[r2SCAN meta-GGA] α-divanadium carbide(111) surface: surface energy σ = 3.04 J m-2
[r2SCAN meta-GGA] RbNi3As2 (rubidium nickel arsenide) (C2/m): net magnetization = 0.00 μB/atom
[r2SCAN meta-GGA] Mg2BN2Br (C2/c): density = 3.00 g/cm^3, signed distance to the hull of all other phases (positive above) = 6 meV atom⁻¹, cohesive energy Ec = 4.69 eV atom⁻¹ [measured: Mg2BN2Br (monoclinic): density 3.004 g/cm³ (powder, X-ray density)]
[r²SCAN+U] CoTi7V16O32 (cobalt titanium vanadium oxide) (I-42m) (remark: the magnetic order is undecided): net magnetization = 0.05 μB/atom
[r2SCAN meta-GGA] Fe2CoB2 (iron cobalt boride) (P4/mbm): formation energy from the elements = -0.23 eV atom⁻¹
[r2SCAN meta-GGA] PrVO4 (I41/amd): energy of the self-trapped electron level below the conduction band edge = 1.20 eV, electron self-trapping energy = 0.33 eV
[r2SCAN meta-GGA] FeCo7 intermetallic (Fm-3m): largest atomic magnetic moment = 2.93 μ_B, magnetization = 2.06 T, abs(P(EF)) = 59 %, min(E_non-FM) − EFM = 161 meV per magnetic atom
[r2SCAN meta-GGA] Ni7P4 (nickel phosphide) (P-6m2): density = 6.85 g/cm^3, signed distance to the hull of all other phases (positive above) = 12 meV atom⁻¹, cohesive energy Ec = 4.70 eV atom⁻¹, total density of states (TDOS) at EF = 0.64 per eV per atom